DFT (PBEsol) predicts that SrLa3Te4 (space group Pm-3m) (wavelength: 555, thickness: 200) has a yellowness b* of -14, a chroma C* of 15, a share of sunlight that a flat surface absorbs of 61 %, a transmittance of daylight through a film 200 nm thick of 7 %, a width of the hyperbolic range of photon energy of 0.00 eV and a contrast of the reflectance between polarisations at 555 nm of 0 points.
DFT (PBEsol) predicts that hexagonal zirconium nitride (space group P63/mmc) (wavelength: 633, thickness: 10) has a yellowness b* of 3, a chroma C* of 3, a share of sunlight that a flat surface absorbs of 52 %, a transmittance of daylight through a film 10 nm thick of 52 %, a width of the hyperbolic range of photon energy of 0.15 eV and a contrast of the reflectance between polarisations at 633 nm of 11 points.